Computed values

Co4 Ga1 Re2 Tl1 (R-3m, rhombohedral) / GGA-PBE (remark: not the ground state) / density of states within about 0.2 eV of the Fermi energy: 0.964 states/eV per atom / degree of spin polarisation around EF: 10.95 % / max. atomic spin moment ms: 1.169 μ_B
metallic silver (Ag) (Fm-3m, cubic) / rVV10 (remark: doubtful) / density of states within about 0.2 eV of the Fermi energy: 0.279 states/eV per atom
Pt3 Si2 Zn3 (Pmmm, orthorhombic), at 8 GPa / GGA-PBEsol / density of states within about 0.2 eV of the Fermi energy: 0.277 states/eV per atom
Mn2Fe2N (Cmmm), -1.5% uniaxial strain along [001] / LDA / density of states within about 0.2 eV of the Fermi energy: 1.069 states/eV per atom / degree of spin polarisation around EF: -0.33 % / max. atomic spin moment ms: 2.167 μ_B
Cr1 Ge3 Y1 (P6_3/mmc, hexagonal), ferromagnetic / WC / density of states within about 0.2 eV of the Fermi energy: 0.351 states/eV per atom / degree of spin polarisation around EF: -50.50 % / max. atomic spin moment ms: 1.383 μ_B
Se1 Te3 V1 W1 (P3m1, trigonal), lattice fixed to that of WMoSeTe3 / LDA (remark: doubtful) / density of states within about 0.2 eV of the Fermi energy: 0.413 states/eV per atom / degree of spin polarisation around EF: -24.71 %
C1 N1 Ta1 W1 (Pmm2, orthorhombic), (001) plane strained biaxially by -1% / TPSS / density of states within about 0.2 eV of the Fermi energy: 0.088 states/eV per atom
Ag2 Au1 Cu1 Sn2 (P-3m1, trigonal) / LDA / density of states within about 0.2 eV of the Fermi energy: 0.342 states/eV per atom